hexagonal ordered W<sub>0.75</sub>Mo<sub>0.25</sub>Te<sub>0.5</sub>Se<sub>1.5</sub> in P-6m2, no. 187 was studied in r²SCAN+rVV10, where its average Bader volume per W atom equals 14.5 Å³, its average Bader volume per Mo atom equals 15.3 Å³, its average Bader volume per Te atom equals 28.0 Å³ and its average Bader volume per Se atom equals 24.5 Å³.

monoclinic Na<sub>3</sub>YBr<sub>6</sub> (sodium yttrium bromide) in P2<sub>1</sub>/c, no. 14 was studied in r²SCAN+rVV10, where its average Bader volume per Na atom equals 10.0 Å³, its average Bader volume per Y atom equals 14.6 Å³ and its average Bader volume per Br atom equals 40.3 Å³.

Within r²SCAN+rVV10, Fr5KBr6 in C2/m is found to have an average Bader volume per Fr atom of 45.9 Å³, an average Bader volume per K atom of 23.9 Å³ and an average Bader volume per Br atom of 48.6 Å³.

Within r²SCAN+rVV10, monoclinic C<sub>27</sub>H<sub>18</sub>Br<sub>2</sub> in C2, no. 5 is found to have an average Bader volume per C atom of 11.3 Å³, an average Bader volume per H atom of 6.8 Å³ and an average Bader volume per Br atom of 36.2 Å³.

Within DFT (r2SCAN), RaPb2AtF5 in P4/nmm is found to have an average Bader volume per Ra atom of 26.2 Å³, an average Bader volume per Pb atom of 23.2 Å³, an average Bader volume per At atom of 49.1 Å³ and an average Bader volume per F atom of 14.1 Å³.

hexagonal Ag<sub>2</sub>InGa<sub>2</sub> in P6<sub>3</sub>/mmc, no. 194 was studied in DFT (r2SCAN), where its average Bader volume per Ag atom equals 21.3 Å³, its average Bader volume per In atom equals 21.5 Å³ and its average Bader volume per Ga atom equals 19.2 Å³.

Within DFT (r2SCAN), tetragonal Ba<sub>2</sub>LaAg<sub>3</sub>O<sub>6</sub> in P4/mmm, no. 123 is found to have an average Bader volume per Ag atom of 20.2 Å³, an average Bader volume per Ba atom of 26.3 Å³, an average Bader volume per La atom of 17.4 Å³ and an average Bader volume per O atom of 13.5 Å³.

hexagonal RbBrF<sub>2</sub> in P6<sub>3</sub>/mmc, no. 194 was studied in DFT (r2SCAN), where its average Bader volume per Rb atom equals 27.6 Å³, its average Bader volume per Br atom equals 38.6 Å³ and its average Bader volume per F atom equals 16.4 Å³.

Within DFT (r2SCAN), trigonal ZnTiTeO<sub>6</sub> in P-31c, no. 163 is found to have an average Bader volume per Zn atom of 9.4 Å³, an average Bader volume per Ti atom of 6.8 Å³, an average Bader volume per Te atom of 8.4 Å³ and an average Bader volume per O atom of 12.6 Å³.

Within DFT (r2SCAN), Hf6MnIn2 in P-62m is found to have an average Bader volume per Hf atom of 18.8 Å³, an average Bader volume per Mn atom of 21.3 Å³ and an average Bader volume per In atom of 27.9 Å³.

orthorhombic CaMgPd in Pnma, no. 62 was studied in DFT (r2SCAN), where its average Bader volume per Ca atom equals 15.0 Å³, its average Bader volume per Mg atom equals 9.1 Å³ and its average Bader volume per Pd atom equals 42.9 Å³.

Bi2PdO4 in Pbca was studied in DFT (r2SCAN), where its average Bader volume per Bi atom equals 19.6 Å³, its average Bader volume per Pd atom equals 17.1 Å³ and its average Bader volume per O atom equals 12.4 Å³.

Within DFT (r2SCAN), monoclinic Fe<sub>2</sub>CoPt<sub>8</sub> in C2/m, no. 12 is found to have an average Bader volume per Fe atom of 9.6 Å³, an average Bader volume per Co atom of 10.0 Å³ and an average Bader volume per Pt atom of 16.4 Å³.

Within DFT (r2SCAN), Cs2Pb(NO3)2Cl2 in I41/amd is found to have an average Bader volume per Cs atom of 37.6 Å³, an average Bader volume per Pb atom of 22.0 Å³, an average Bader volume per N atom of 5.4 Å³, an average Bader volume per Cl atom of 32.6 Å³ and an average Bader volume per O atom of 15.8 Å³.

hexagonal Zr<sub>3</sub>Ta<sub>3</sub>FeGa<sub>2</sub> in P-62m, no. 189 was studied in DFT (r2SCAN), where its average Bader volume per Zr atom equals 15.2 Å³, its average Bader volume per Ta atom equals 19.5 Å³, its average Bader volume per Fe atom equals 16.8 Å³ and its average Bader volume per Ga atom equals 21.2 Å³.

Within r²SCAN+rVV10, triclinic Ag<sub>2</sub>PbF<sub>6</sub> in P-1, no. 2 is found to have an average Bader volume per Ag atom of 15.9 Å³, an average Bader volume per Pb atom of 21.3 Å³ and an average Bader volume per F atom of 14.0 Å³.

Within DFT (r2SCAN), monoclinic Ag<sub>2</sub>IrO<sub>5</sub> in C2/c, no. 15 is found to have an average Bader volume per Ag atom of 15.2 Å³, an average Bader volume per Ir atom of 10.5 Å³ and an average Bader volume per O atom of 11.2 Å³.

trigonal UFr₂Cl₆ in P3̄m1 was studied in r²SCAN+U, where its average Bader volume per Fr atom equals 43.4 Å³, its average Bader volume per U atom equals 18.9 Å³ and its average Bader volume per Cl atom equals 34.3 Å³.

cubic CoHf<sub>6</sub>Br<sub>15</sub> in Im-3m, no. 229 was studied in r²SCAN+rVV10, where its average Bader volume per Co atom equals 21.7 Å³, its average Bader volume per Hf atom equals 13.5 Å³ and its average Bader volume per Br atom equals 32.7 Å³.

monoclinic LiAg<sub>2</sub>Cl<sub>6</sub> in P2<sub>1</sub>/c, no. 14 was studied in r²SCAN+rVV10, where its average Bader volume per Li atom equals 3.6 Å³, its average Bader volume per Ag atom equals 16.1 Å³ and its average Bader volume per Cl atom equals 27.6 Å³.

hexagonal SrAuSn in P-6m2, no. 187 was studied in DFT (r2SCAN), where its average Bader volume per Sr atom equals 19.3 Å³, its average Bader volume per Au atom equals 31.7 Å³ and its average Bader volume per Sn atom equals 30.8 Å³.

Within r²SCAN+rVV10, PbGe2Cl6 in C2/c is found to have an average Bader volume per Pb atom of 26.8 Å³, an average Bader volume per Ge atom of 18.3 Å³ and an average Bader volume per Cl atom of 30.0 Å³.

cubic TiNiPtIn in F-43m, no. 216 was studied in DFT (r2SCAN), where its average Bader volume per Ti atom equals 10.0 Å³, its average Bader volume per Ni atom equals 14.3 Å³, its average Bader volume per Pt atom equals 22.0 Å³ and its average Bader volume per In atom equals 15.4 Å³.

monoclinic CsBiCuBr<sub>5</sub> in C2/c, no. 15 was studied in r²SCAN+rVV10, where its average Bader volume per Cs atom equals 39.1 Å³, its average Bader volume per Bi atom equals 22.7 Å³, its average Bader volume per Cu atom equals 16.1 Å³ and its average Bader volume per Br atom equals 39.6 Å³.

Within DFT (r2SCAN), orthorhombic RhAuGa<sub>4</sub> in Imma, no. 74 is found to have an average Bader volume per Rh atom of 20.4 Å³, an average Bader volume per Au atom of 24.5 Å³ and an average Bader volume per Ga atom of 15.3 Å³.

Within DFT (r2SCAN), tetragonal RuIrGa<sub>2</sub> in P4/mmm, no. 123 is found to have an average Bader volume per Ru atom of 15.9 Å³, an average Bader volume per Ir atom of 18.2 Å³ and an average Bader volume per Ga atom of 10.2 Å³.

trigonal Ba<sub>3</sub>ZnPu<sub>2</sub>O<sub>9</sub> in P-3m1, no. 164 was studied in r²SCAN+U, where its average Bader volume per Ba atom equals 23.2 Å³, its average Bader volume per Zn atom equals 8.9 Å³, its average Bader volume per Pu atom equals 14.1 Å³ and its average Bader volume per O atom equals 13.8 Å³.

Within DFT (r2SCAN), orthorhombic Na<sub>2</sub>HgF<sub>6</sub> in Pnnm, no. 58 is found to have an average Bader volume per Na atom of 8.4 Å³, an average Bader volume per Hg atom of 14.3 Å³ and an average Bader volume per F atom of 17.6 Å³.

monoclinic TlTaOBr<sub>2</sub>Cl<sub>2</sub> in C2, no. 5 was studied in r²SCAN+rVV10, where its average Bader volume per Tl atom equals 28.6 Å³, its average Bader volume per Ta atom equals 10.7 Å³, its average Bader volume per O atom equals 14.4 Å³, its average Bader volume per Br atom equals 33.1 Å³ and its average Bader volume per Cl atom equals 28.5 Å³.

orthorhombic ordered Sr<sub>0.5</sub>Ca<sub>0.5</sub>Ga<sub>2</sub>O<sub>4</sub> in Imm2, no. 44 was studied in DFT (r2SCAN), where its average Bader volume per Sr atom equals 18.5 Å³, its average Bader volume per Ca atom equals 11.9 Å³, its average Bader volume per Ga atom equals 8.8 Å³ and its average Bader volume per O atom equals 15.4 Å³.

orthorhombic YCu<sub>5</sub>Al in Pnma, no. 62 was studied in DFT (r2SCAN), where its average Bader volume per Y atom equals 14.6 Å³, its average Bader volume per Cu atom equals 14.9 Å³ and its average Bader volume per Al atom equals 11.2 Å³.

tetragonal Cu<sub>4</sub>Au<sub>5</sub>In in P4/mmm, no. 123 was studied in DFT (r2SCAN), where its average Bader volume per Cu atom equals 10.9 Å³, its average Bader volume per Au atom equals 19.0 Å³ and its average Bader volume per In atom equals 16.6 Å³.